compound & space group & method & calculated largest gap near E$_F$ [eV] & calculated HOMO-LUMO gap [eV] \\
\hline
BeSb$_2$ & C2/c & r2SCAN & 0.337 & 0.337 \\